{"formula": "CuSe₂(010)/InI(010) interface", "xc": "r2SCAN+rVV10 with HSE06 band edges", "remark": "this method failed a lab check: a barrier's change between two metals on one substrate", "electron barrier [eV]": 1.26, "hole barrier [eV]": 0.16}
{"formula": "YGe on AlP(001)", "xc": "r2SCAN with HSE06 band edges", "remark": "this method failed its lab check", "electron barrier [eV]": 0.17, "hole barrier [eV]": 2.09}
{"formula": "FeCo(110)/ScAlN₂(110) [wurtzite (10-10)] interface", "xc": "r2SCAN+rVV10 with HSE06 band edges", "remark": "this method failed a lab check: a barrier's change between two metals on one substrate", "electron barrier [eV]": 1.86, "hole barrier [eV]": 2.35}
{"formula": "Si(111) with a Sc₃RuC₄ overlayer", "xc": "r2SCAN with HSE06 band edges", "remark": "this method failed its lab check", "electron barrier [eV]": 0.54, "hole barrier [eV]": 0.58}
{"formula": "1L Sb₂Te₃ on a Mo(100) electrode", "xc": "r2SCAN+rVV10 with HSE06 band edges", "remark": "the sheet didn't stay whole; this method failed a lab check: a barrier's change between two contacts, against spectra", "electron barrier [eV]": -0.22, "hole barrier [eV]": 0.954}
{"formula": "hexagonal Co(0001)/hexagonal BN(0001) interface", "xc": "r2SCAN+rVV10 with HSE06 band edges", "remark": "this method failed a lab check: a barrier's change between two metals on one substrate", "electron barrier [eV]": 2.41, "hole barrier [eV]": 3.11}
{"formula": "AlN(0001) with a Ni₂Ga₃ overlayer", "xc": "r2SCAN with HSE06 band edges", "remark": "this method failed its lab check", "electron barrier [eV]": 2.44, "hole barrier [eV]": 3.17}
{"formula": "Hf₃Ge₂(100)/tetragonal ZrO₂(001) interface", "xc": "r2SCAN+rVV10 with HSE06 band edges", "remark": "this method failed a lab check: a barrier's change between two metals on one substrate", "electron barrier [eV]": 1.10, "hole barrier [eV]": 4.59}
{"formula": "Er5Ga3 on ZnO(0001)", "xc": "r2SCAN with HSE06 band edges", "remark": "this method failed its lab check; 4f levels left out", "electron barrier [eV]": -0.60, "hole barrier [eV]": 3.10}
{"formula": "Si channel with a Ca₂La₂O₅ dielectric", "xc": "r2SCAN with hybrid band edges", "remark": "a learned potential made the glass; this method failed its lab check", "electron barrier [eV]": 1.718, "hole barrier [eV]": 2.22}
{"formula": "BeTe(110) with an ErAs overlayer", "xc": "r2SCAN with HSE06 band edges", "remark": "this method failed a lab check: a barrier's change between two contacts on one III–V crystal; this method failed a lab check: a barrier's change between two nitrides or other such compounds on Si or Ge; 4f levels left out", "electron barrier [eV]": 0.73, "hole barrier [eV]": 1.68}
{"formula": "Ta2C on SiGe(001)", "xc": "r2SCAN with HSE06 band edges", "remark": "this method failed its lab check", "electron barrier [eV]": 0.48, "hole barrier [eV]": 0.55}
{"formula": "I41md TaP(001) on F-43m ZnS(100)", "xc": "r2SCAN+rVV10 with HSE06 band edges", "remark": "this method failed a lab check: a barrier's change between two metals on one substrate", "electron barrier [eV]": 2.16, "hole barrier [eV]": 1.24}
{"formula": "AuSn(101̄0)/LaP(100) interface", "xc": "r2SCAN+rVV10 with HSE06 band edges", "remark": "this method failed a lab check: a barrier's change between two metals on one substrate", "electron barrier [eV]": -0.38, "hole barrier [eV]": 0.45}
{"formula": "I41/amd Sn(100) on Fm-3m Li2O(111)", "xc": "r2SCAN+rVV10 with HSE06 band edges", "remark": "this method failed a lab check: a barrier's change between two metals on one substrate", "electron barrier [eV]": 4.50, "hole barrier [eV]": 2.17}
{"formula": "Cu(111) bonded to β-NaFeO2-type MgSiN₂(100)", "xc": "r2SCAN+rVV10 with HSE06 band edges", "electron barrier [eV]": 3.32}
{"formula": "amorphous Ge2Ta2O9 on GaN", "xc": "r2SCAN with hybrid band edges", "remark": "a learned potential made the glass; this method failed a lab check: barrier for electrons", "electron barrier [eV]": 1.667}
{"formula": "InGaP₂(001) with a TaNi₃ overlayer", "xc": "r2SCAN with HSE06 band edges", "remark": "this method failed its lab check", "electron barrier [eV]": 0.83, "hole barrier [eV]": 0.90}
{"formula": "GaN(0001̄) with a Pd₃Sn overlayer", "xc": "r2SCAN with HSE06 band edges", "remark": "this method failed its lab check", "electron barrier [eV]": 1.15, "hole barrier [eV]": 2.00}
{"formula": "4H-SiC channel with a Ta₀.₆Si₀.₄O₂.₃ dielectric", "xc": "r2SCAN with hybrid band edges", "remark": "a learned potential made the glass; this method failed a lab check: barrier for electrons", "electron barrier [eV]": 0.847}
{"formula": "1L arsenene on a Sn(101) electrode", "xc": "r2SCAN+rVV10 with HSE06 band edges", "remark": "this method failed a lab check: a barrier's change between two contacts, against spectra", "electron barrier [eV]": 0.681, "hole barrier [eV]": 1.424}
{"formula": "3C-SiC(110) with a Rh₂Sn overlayer", "xc": "r2SCAN with HSE06 band edges", "remark": "this method failed its lab check", "electron barrier [eV]": 0.79, "hole barrier [eV]": 1.43}
{"formula": "Be in place of Ga at the interface of Pd(001) on GaN(0001)", "case": "1.42×10¹⁴ per cm²", "xc": "DFT-HSE06", "remark": "the cell has a built-in field; a lone dopant may differ; an idealized interface; the same calculation in r2SCAN failed its lab check on Si and Ge", "electron barrier [eV]": 1.77, "hole barrier [eV]": 1.42}
{"formula": "Sc5Sn3 on Ge(111)", "xc": "r2SCAN with HSE06 band edges", "remark": "this method failed its lab check", "electron barrier [eV]": 0.33, "hole barrier [eV]": 0.32}